Simulation summary

Task: estimate the r²SCAN+rVV10 result for Sc$_{4}$Mn$_{5}$RuSn$_{2}$ (C2/m) (remark: doubtful: it includes the strain energy of another functional's geometry).
Answer: energy of mixing from Sc2Ru3Sn and Sc2Mn3Sn in the P-3m1 structure -11.80 meV/atom